First-principles data

Calculations on triclinic C9H8N4O2S (space group P-1, No. 2) with r²SCAN+rVV10 yield an electron density-of-states effective mass of 9.0 m_0, a Nc at room temperature of 6.7e+20 per cm³, an energy separation to the next conduction band of 0.03 eV, a mh* of 15 m_0, a hole density-of-states effective mass of 8.8 m_0 and an effective density of states for holes at room temperature of 6.5e+20 per cm³. Calculations on trigonal Al2BaSi2 (space group P-3m1, No. 164) with r2SCAN yield a distance between the nearest aluminum and silicon atoms of 2.55 Å and a distance between the nearest barium and silicon atoms of 3.32 Å. Calculations on orthorhombic SnPdRh (space group Pnma, No. 62) with r2SCAN yield an interband part of Im ε(ω) at a photon energy of 3 eV of 10 and an interband part of Im ε(ω) at a photon energy of 5 eV of 8.3. Calculations on cubic Co5Nb (space group F-43m, No. 216) with r²SCAN + SOC yield an orbital magnetic moment of niobium with spins along the a axis of -0.014 μB.